{"compound": "ordered Mg0.75Zn0.25O", "space_group": "R-3m, rhombohedral", "system": "-1.5% axial strain along [0001] at fixed cross-section", "method": "PET-OMat-S (machine-learned potential)", "strain energy [meV/atom]": 2.231, "uniaxial normal stress (compression negative) [GPa]": -4.898}
{"compound": "Sr-Ca-Pt-Zn compound SrCaPt3Zn", "space_group": "R3m, rhombohedral", "method": "HSE", "D(E) averaged from about 0.2 eV below to about 0.2 eV above E_F [states/eV per atom]": 0.243}
{"compound": "W-Ta-Al compound WTaAl10", "space_group": "P312, trigonal", "method": "HSE", "D(E) averaged from about 0.4 eV below to about 0.4 eV above E_F [states/eV per atom]": 0.244}
{"compound": "K2AuAgS2", "space_group": "C2/m", "method": "GGA-PBEsol", "remark": "without LO-TO splitting", "top zone-centre optical mode [1/cm]": 356}